Task: estimate the r2SCAN meta-GGA result for trigonal Pd2PtAl6 in P-3m1, No. 164.
Answer: crystal density 6.14 g/cm³, energy above the convex hull of competing phases 30 meV/atom, cohesive energy (E_coh) 4.68 eV/atom and DOS(EF) 0.37 per eV per atom

Task: estimate the r2SCAN meta-GGA result for NbMo2C2 in R-3m.
Answer: crystal density 8.55 g/cm³, energy above the convex hull of competing phases 66 meV/atom, cohesive energy (E_coh) 6.86 eV/atom and DOS(EF) 0.48 per eV per atom

Task: estimate the r2SCAN meta-GGA result for rhombohedral MgBe2Ti4N6 in R3m, No. 160.
Answer: crystal density 4.60 g/cm³, energy above the convex hull of competing phases 45 meV/atom, cohesive energy (E_coh) 5.98 eV/atom and DOS(EF) 0.26 per eV per atom

Experiment gives V2O5 (Pmmn) a cohesive energy of 5.68 eV per atom (atomization enthalpy at 298 K, from measured heats, thermochemical cycle). Experiment gives V2O5 (orthorhombic, Pmmn) a density of 3.35 g/cm³ (theoretical density).
Q: What does r2SCAN meta-GGA give for zeta-V2O5 in C2/m?
A: The crystal density is 3.46 g/cm³ and the cohesive energy (E_coh) is 5.79 eV/atom.

Task: estimate the r2SCAN+rVV10 result for cubic trifluorosulfonium tetrafluoroborate in P2_13, No. 198 (treated as non-magnetic).
Answer: crystal density 2.55 g/cm³ and cohesive energy (E_coh) 4.12 eV/atom

Q: What does r2SCAN+rVV10 give for orthorhombic Zn2InNS2 in Cmc2_1, No. 36?
A: The crystal density is 4.99 g/cm³, the energy above the convex hull of competing phases is 34 meV/atom and the cohesive energy (E_coh) is 3.49 eV/atom.

Task: estimate the r2SCAN+D4 result for tetragonal RaHf in P4/nmm, No. 129.
Answer: crystal density 9.08 g/cm³ and energy above the convex hull of competing phases 623 meV/atom

Task: estimate the r2SCAN+rVV10 result for Ag2Cu4Ta2TeSe7 in Pm.
Answer: crystal density 6.42 g/cm³, energy above the convex hull of competing phases 28 meV/atom and cohesive energy (E_coh) 4.30 eV/atom

Q: What does r2SCAN+D4 give for trigonal Hf2CCl2 in P-3m1, No. 164?
A: The crystal density is 8.12 g/cm³, the energy above the convex hull of competing phases is -76 meV/atom and the DOS(EF) is 0.23 per eV per atom.

Q: What does r2SCAN meta-GGA give for TbInF4 in Cm?
A: The crystal density is 5.57 g/cm³.

Q: What does r2SCAN meta-GGA give for rhombohedral Ba4SrTiNb2O12 in R-3m, No. 166?
A: The crystal density is 5.91 g/cm³, the energy above the convex hull of competing phases is 15 meV/atom and the cohesive energy (E_coh) is 6.30 eV/atom.

Q: What does r2SCAN meta-GGA give for hexagonal AuSiP in P6_3mc, No. 186?
A: The crystal density is 6.97 g/cm³, the energy above the convex hull of competing phases is -112 meV/atom and the cohesive energy (E_coh) is 4.06 eV/atom.

Task: estimate the r2SCAN+rVV10 result for BiSb3SiTe3 in C2/m.
Answer: crystal density 6.11 g/cm³, energy above the convex hull of competing phases 27 meV/atom, cohesive energy (E_coh) 3.02 eV/atom and DOS(EF) 0.01 per eV per atom

Q: What does r2SCAN+rVV10 give for tetragonal KVCl6 in I-4, No. 82?
A: The crystal density is 2.37 g/cm³, the energy above the convex hull of competing phases is 38 meV/atom and the cohesive energy (E_coh) is 3.24 eV/atom.

Q: What does r2SCAN meta-GGA give for trigonal KHf2Ni2BiSb2 in P3m1, No. 156?
A: The crystal density is 8.23 g/cm³, the energy above the convex hull of competing phases is 24 meV/atom and the cohesive energy (E_coh) is 4.37 eV/atom.

Q: What does r2SCAN meta-GGA give for tetragonal ZnGa2SnP4 in P-42m, No. 111?
A: The crystal density is 4.34 g/cm³, the energy above the convex hull of competing phases is 8 meV/atom and the cohesive energy (E_coh) is 3.39 eV/atom.

In the lab, LiBeP (anti-PbFCl type, P4/nmm) shows a density of 1.98 g/cm³.
Task: estimate the r2SCAN meta-GGA result for hexagonal LiBeP in P6_3mc, No. 186.
Answer: crystal density 2.16 g/cm³, energy above the convex hull of competing phases 45 meV/atom and cohesive energy (E_coh) 3.54 eV/atom

Experiment gives CuSO4 (Pnma) a density of 3.902 g/cm³ (chalcocyanite, synthetic, from X-ray cell).
Task: estimate the r2SCAN+U result for chalcocyanite (copper sulphate).
Answer: crystal density 3.90 g/cm³ and energy above the convex hull of competing phases -65 meV/atom

Task: estimate the r2SCAN meta-GGA result for tetragonal RbWSbO6 in P4_122, No. 91.
Answer: crystal density 5.98 g/cm³, energy above the convex hull of competing phases 7 meV/atom and cohesive energy (E_coh) 5.22 eV/atom

Task: estimate the r2SCAN+rVV10 result for orthorhombic Ca2Cu in Pnma, No. 62.
Answer: crystal density 2.64 g/cm³, energy above the convex hull of competing phases -5 meV/atom, cohesive energy (E_coh) 2.92 eV/atom and DOS(EF) 0.70 per eV per atom

Q: What does r2SCAN+rVV10 give for monoclinic AgP3Se6 in C2, No. 5?
A: The crystal density is 4.69 g/cm³, the energy above the convex hull of competing phases is 14 meV/atom and the cohesive energy (E_coh) is 3.08 eV/atom.

As measured, Dy2O3 (Ia-3) has a density of 8.16 g/cm³.
Q: What does r2SCAN meta-GGA give for rhombohedral dysprosium(III) oxide in R-3c, No. 167?
A: The crystal density is 8.54 g/cm³ and the energy above the convex hull of competing phases is 50 meV/atom.

Q: What does r2SCAN meta-GGA give for cubic Ca3InO4 in Fm-3m, No. 225?
A: The crystal density is 4.39 g/cm³ and the cohesive energy (E_coh) is 5.21 eV/atom.

Task: estimate the GGA-PBEsol result for rhombohedral Mo4N2H in R3m, No. 160.
Answer: crystal density 9.54 g/cm³, energy above the convex hull of competing phases 60 meV/atom and DOS(EF) 0.46 per eV per atom

Q: What does r2SCAN meta-GGA give for orthorhombic Hf2ZrO6 in Imma, No. 74?
A: The crystal density is 7.11 g/cm³, the energy above the convex hull of competing phases is 39 meV/atom and the cohesive energy (E_coh) is 7.68 eV/atom.

Q: What does r2SCAN+rVV10 give for tetragonal Ag2ZnSiTe4 in I-42m, No. 121?
A: The crystal density is 5.78 g/cm³, the energy above the convex hull of competing phases is 34 meV/atom and the cohesive energy (E_coh) is 3.02 eV/atom.

Q: What does r2SCAN meta-GGA give for tetragonal Nb2VBi in P4_2/mmc, No. 131?
A: The crystal density is 10.08 g/cm³, the energy above the convex hull of competing phases is 116 meV/atom, the cohesive energy (E_coh) is 4.88 eV/atom and the DOS(EF) is 0.28 per eV per atom.

Task: estimate the r2SCAN+rVV10 result for rhombohedral Mg3H4O in R-3m, No. 166.
Answer: crystal density 1.87 g/cm³, energy above the convex hull of competing phases 64 meV/atom and cohesive energy (E_coh) 3.11 eV/atom

Task: estimate the r2SCAN meta-GGA result for hexagonal MnPd3 in P6_3/mmc, No. 194.
Answer: crystal density 10.41 g/cm³, energy above the convex hull of competing phases 23 meV/atom, cohesive energy (E_coh) 4.22 eV/atom and DOS(EF) 0.80 per eV per atom

Q: What does r2SCAN meta-GGA give for trigonal V2Au3N in P-3m1, No. 164?
A: The crystal density is 13.83 g/cm³, the energy above the convex hull of competing phases is 15 meV/atom, the cohesive energy (E_coh) is 4.60 eV/atom and the DOS(EF) is 0.44 per eV per atom.

Q: What does r2SCAN meta-GGA give for orthorhombic ScHfZrN3 in Imm2, No. 44?
A: The crystal density is 8.47 g/cm³, the energy above the convex hull of competing phases is 13 meV/atom, the cohesive energy (E_coh) is 7.13 eV/atom and the DOS(EF) is 0.25 per eV per atom.

Q: What does r2SCAN+rVV10 give for CaSeO3 in Pnma?
A: The crystal density is 3.92 g/cm³, the energy above the convex hull of competing phases is 25 meV/atom and the cohesive energy (E_coh) is 4.76 eV/atom.